| Formula | Space group | System | Method | Remark | Surface energy σ [J/m^2] |
|---|---|---|---|---|---|
| Ga2RuNi(211) surface | P4/mmm, #123 | no spin | r2SCAN | - | 1.7 |
| BaNa2GeO4(110) surface | P2_13, #198 | - | r2SCAN | perhaps lowered by a distortion | 0.5 |